Simulation summary

[HSE06 on r²SCAN geometries] amorphous In-Ga-O with In:Ga = 2:1, O atom (bonded to 3 In and 1 Ga; 2.40 Å from the defect) at interstitial H (charge -1; as H on metal; nearest metals Ga at 1.7 Å, In at 1.9 Å, Ga at 3.0 Å, In at 3.2 Å and In at 3.4 Å) (remark: such values missed their lab check; a learned potential made the glass; the structure isn't a minimum in HSE06; usually not the lowest form at this charge): NQCC C_Q for ¹⁷O = -2.33 MHz
[LAK on r²SCAN geometries] amorphous In-Ga-O with In:Ga = 3:1, O atom (bonded to 3 In and 1 Ga; to 2 In and 1 Ga without the defect; 3.65 Å from the defect) at an O vacancy holding two H (charge +2; as one H on metal and a hydroxyl; the missing O was bonded to 3 In and 1 Ga; nearest metals In at 2.1 Å, Ga at 2.2 Å, In at 2.2 Å, In at 2.5 Å and In at 3.4 Å) (remark: such values missed their lab check; a learned potential made the glass): NQCC C_Q for ¹⁷O = -2.89 MHz
[r2SCAN] non-crystalline In–Ga–Zn oxide with [In]:[Ga]:[Zn] = 5:1:6, O atom (bonded to 3 In and 1 Zn; 3.21 Å from the defect) at interstitial H (charge -1; as a hydroxyl; nearest metals Zn at 2.3 Å, In at 2.5 Å, Ga at 2.8 Å, In at 3.0 Å and Zn at 3.2 Å) (remark: such values missed their lab check; a learned potential made the glass; it may ionize in a larger cell; metals trap two of the electrons, and in HSE06 such forms are almost never as stable as charge +1; includes a lasting rearrangement of the glass): NQCC C_Q for ¹⁷O = 2.42 MHz, EFG asymmetry parameter η = 0.40
[LAK on r²SCAN geometries] amorphous In-Zn-O with In:Zn = 1:1, O atom (bonded to 3 In and 1 Zn; 2.47 Å from the defect) at an O vacancy holding one H (charge -1; as H on metal; the missing O was bonded to 1 In and 2 Zn; nearest metals Zn at 1.7 Å, In at 1.9 Å, Zn at 2.0 Å, Zn at 3.1 Å and Zn at 3.4 Å) (remark: such values missed their lab check; a learned potential made the glass; it may ionize in a larger cell; metals trap two of the electrons, and in HSE06 such forms are almost never as stable as charge +1): NQCC C_Q for ¹⁷O = -3.77 MHz
[HSE06 on r²SCAN geometries] amorphous In-Zn-O with In:Zn = 5:1, O atom (bonded to 3 In; 3.42 Å from the defect) at an O vacancy (charge +2; the missing O was bonded to 4 In; nearest metals In at 2.3 Å, In at 2.7 Å, In at 2.7 Å, In at 2.9 Å and In at 3.5 Å) (remark: such values missed their lab check; a learned potential made the glass; includes a lasting rearrangement of the glass): NQCC C_Q for ¹⁷O = 5.34 MHz
[r2SCAN] amorphous InGaZnO4 cooled from the melt at 3 K/ps, O atom (bonded to 1 In and 2 Ga; to 1 In, 2 Ga and 1 Zn without the defect; 2.75 Å from the defect) at interstitial H (charge +1; as a hydroxyl; nearest metals Ga at 2.3 Å, Ga at 2.6 Å, In at 2.8 Å, Zn at 2.9 Å and In at 3.0 Å) (remark: such values missed their lab check; a learned potential made the glass; includes a lasting rearrangement of the glass; the sign means little, as η is near 1): NQCC C_Q for ¹⁷O = 4.37 MHz, EFG asymmetry parameter η = 0.91
[HSE06 on r²SCAN geometries] amorphous In-Zn-O with In:Zn = 2:1, O atom (bonded to 3 In and 1 Zn; 3.15 Å from the defect) at an O vacancy (charge 0; the missing O was bonded to 3 In; nearest metals In at 1.6 Å, In at 2.0 Å, In at 2.1 Å, Zn at 3.6 Å and Zn at 3.6 Å) (remark: such values missed their lab check; a learned potential made the glass): NQCC C_Q for ¹⁷O = 3.77 MHz
[HSE06 on r²SCAN geometries] non-crystalline In–Ga–Zn oxide with [In]:[Ga]:[Zn] = 3:1:2, O atom (bonded to 3 In; 3.06 Å from the defect) at interstitial H (charge +1; as a hydroxyl; nearest metals Ga at 2.3 Å, In at 2.7 Å, In at 2.7 Å, In at 2.9 Å and In at 2.9 Å) (remark: such values missed their lab check; a learned potential made the glass; includes a lasting rearrangement of the glass): NQCC C_Q for ¹⁷O = 3.27 MHz
[r2SCAN] non-crystalline In–Ga–Zn oxide with [In]:[Ga]:[Zn] = 1:2:1, O atom (bonded to 1 In and 2 Ga; to 2 In and 2 Ga without the defect; 3.38 Å from the defect) at an O vacancy holding one H (charge +1; as H on metal; the missing O was bonded to 1 In and 2 Ga; nearest metals Ga at 1.8 Å, Ga at 2.2 Å, In at 3.3 Å, In at 3.4 Å and Ga at 3.5 Å) (remark: such values missed their lab check; a learned potential made the glass): NQCC C_Q for ¹⁷O = 4.76 MHz, EFG asymmetry parameter η = 0.87
[LAK on r²SCAN geometries] amorphous Ga-Zn-O with Ga:Zn = 5:1, O atom (bonded to 2 Ga and 1 Zn; 3.34 Å from the defect) at an O vacancy (charge +2; the missing O was bonded to 3 Ga; nearest metals Ga at 1.7 Å, Ga at 2.4 Å, Ga at 2.7 Å, Ga at 2.9 Å and Ga at 3.2 Å) (remark: such values missed their lab check; a learned potential made the glass): NQCC C_Q for ¹⁷O = 4.39 MHz
[r2SCAN] non-crystalline In–Ga–Zn oxide with [In]:[Ga]:[Zn] = 1:1:2, O atom (bonded to 1 In, 1 Ga and 2 Zn; 3.20 Å from the defect) at an O vacancy (charge 0; the missing O was bonded to 2 In and 2 Zn; nearest metals Zn at 1.6 Å, In at 1.9 Å, In at 2.4 Å, Zn at 2.6 Å and Ga at 3.3 Å) (remark: such values missed their lab check; a learned potential made the glass): NQCC C_Q for ¹⁷O = 3.89 MHz, EFG asymmetry parameter η = 0.55
[LAK on r²SCAN geometries] amorphous Ga2O3, O atom (bonded to 3 Ga at 1.84 to 1.87 Å), defect-free, quenched sample 6 (remark: such values missed their lab check; a learned potential made the glass): NQCC C_Q for ¹⁷O = 4.75 MHz
[r2SCAN] non-crystalline In–Ga–Zn oxide with [In]:[Ga]:[Zn] = 2:1:1, O atom (bonded to 3 In and 1 Zn; 3.94 Å from the defect) at interstitial H (charge +1; as a hydroxyl; nearest metals Zn at 2.5 Å, In at 2.6 Å, Zn at 2.7 Å, Ga at 2.9 Å and Zn at 2.9 Å) (remark: such values missed their lab check; a learned potential made the glass; includes a lasting rearrangement of the glass; the sign means little, as η is near 1): NQCC C_Q for ¹⁷O = -1.23 MHz, EFG asymmetry parameter η = 0.96
[LAK on r²SCAN geometries] amorphous In-Zn-O with In:Zn = 1:5, O atom (bonded to 4 Zn; 3.03 Å from the defect) at interstitial H (charge +1; as a hydroxyl; nearest metals Zn at 2.2 Å, Zn at 2.3 Å, Zn at 2.5 Å, Zn at 2.8 Å and Zn at 2.9 Å) (remark: such values missed their lab check; a learned potential made the glass): NQCC C_Q for ¹⁷O = 2.98 MHz
[HSE06 on r²SCAN geometries] amorphous In2O3, O atom (bonded to 4 In; 2.49 Å from the defect) at an O vacancy holding two H (charge 0; as two H on metals; the missing O was bonded to 4 In; nearest metals In at 2.0 Å, In at 2.2 Å, In at 2.3 Å, In at 2.4 Å and In at 3.3 Å) (remark: such values missed their lab check; a learned potential made the glass): NQCC C_Q for ¹⁷O = 1.75 MHz
[LAK on r²SCAN geometries] amorphous In-Ga-O with In:Ga = 1:2, O atom (bonded to 1 In and 2 Ga; to 2 In and 2 Ga without the defect; 3.73 Å from the defect) at an O vacancy (charge +2; the missing O was bonded to 3 In and 1 Ga; nearest metals In at 2.3 Å, In at 2.3 Å, Ga at 2.5 Å, In at 2.9 Å and Ga at 3.6 Å) (remark: such values missed their lab check; a learned potential made the glass; includes a lasting rearrangement of the glass): NQCC C_Q for ¹⁷O = 5.54 MHz
[r²SCAN with semicore states] amorphous Ga-Zn oxide (Ga:Zn = 2:1), O atom (bonded to 3 Ga at 1.88 to 1.90 Å), defect-free, quenched sample 7 (remark: such values missed their lab check; a learned potential made the glass): NQCC C_Q for ¹⁷O = 5.94 MHz
[r2SCAN] amorphous In-Zn-O with In:Zn = 1:2, O atom (bonded to 1 In and 3 Zn; 2.85 Å from the defect) at an O vacancy (charge 0; the missing O was bonded to 2 In and 1 Zn; nearest metals Zn at 1.6 Å, In at 1.7 Å, In at 1.8 Å, In at 3.3 Å and Zn at 3.6 Å) (remark: such values missed their lab check; a learned potential made the glass): NQCC C_Q for ¹⁷O = -1.25 MHz, EFG asymmetry parameter η = 0.80
[r2SCAN] non-crystalline In–Ga–Zn oxide with [In]:[Ga]:[Zn] = 3:2:1, O atom (bonded to 2 In and 2 Ga; 2.61 Å from the defect) at an O vacancy holding one H (charge -1; as H on metal; the missing O was bonded to 2 In and 1 Ga; nearest metals Ga at 1.7 Å, In at 1.8 Å, In at 2.2 Å, Ga at 3.1 Å and Ga at 3.4 Å) (remark: such values missed their lab check; a learned potential made the glass; it may ionize in a larger cell; metals trap two of the electrons, and in HSE06 such forms are almost never as stable as charge +1): NQCC C_Q for ¹⁷O = -1.71 MHz, EFG asymmetry parameter η = 0.87
[LAK on r²SCAN geometries] amorphous Ga-Zn-O with Ga:Zn = 1:1, O atom (bonded to 2 Ga and 1 Zn; 3.19 Å from the defect) at interstitial H (charge +1; as a hydroxyl; nearest metals Zn at 2.4 Å, Ga at 2.4 Å, Zn at 2.4 Å, Ga at 2.6 Å and Zn at 3.0 Å) (remark: such values missed their lab check; a learned potential made the glass): NQCC C_Q for ¹⁷O = 4.34 MHz
[HSE06 on r²SCAN geometries] amorphous In-Ga-O with In:Ga = 1:1, O atom (neighbours Ga at 1.87 Å (which has 5 O), In at 2.09 Å (5 O), In at 2.12 Å (5 O); 2.28 Å from the defect) at an O vacancy (charge +2; the missing O was bonded to 2 In and 2 Ga; nearest metals Ga at 2.0 Å, Ga at 2.1 Å, In at 2.4 Å, In at 2.5 Å and Ga at 3.2 Å) (remark: such values missed their lab check; a learned potential made the glass; the sign means little, as η is near 1): NQCC C_Q for ¹⁷O = 3.97 MHz, EFG asymmetry parameter η = 0.91
[r2SCAN] non-crystalline In–Ga–Zn oxide with [In]:[Ga]:[Zn] = 3:1:1, O atom (bonded to 4 Zn; 3.21 Å from the defect) at an O vacancy with one H 2.1 Å away (charge -1; as H on metal; the missing O was bonded to 1 In and 3 Zn; the metals nearest to the vacant site are Zn at 1.6 Å, Zn at 1.9 Å, In at 2.0 Å, Zn at 2.7 Å and Zn at 3.3 Å) (remark: such values missed their lab check; a learned potential made the glass; it may ionize in a larger cell; metals trap two of the electrons, and in HSE06 such forms are almost never as stable as charge +1): NQCC C_Q for ¹⁷O = 1.99 MHz, EFG asymmetry parameter η = 0.70
[LAK on r²SCAN geometries] non-crystalline In–Ga–Zn oxide with [In]:[Ga]:[Zn] = 2:1:3, O atom (bonded to 1 In, 1 Ga and 1 Zn at 1.87 to 2.06 Å), quenched structure 4, no defects (remark: such values missed their lab check; a learned potential made the glass): NQCC C_Q for ¹⁷O = 5.81 MHz
[r2SCAN] non-crystalline In–Ga–Zn oxide with [In]:[Ga]:[Zn] = 2:1:2, O atom (bonded to 1 In and 3 Zn; 3.81 Å from the defect) at interstitial H (charge +1; as a hydroxyl; nearest metals In at 2.6 Å, Zn at 2.7 Å, In at 2.7 Å, Ga at 2.7 Å and In at 3.0 Å) (remark: such values missed their lab check; a learned potential made the glass): NQCC C_Q for ¹⁷O = -1.81 MHz, EFG asymmetry parameter η = 0.68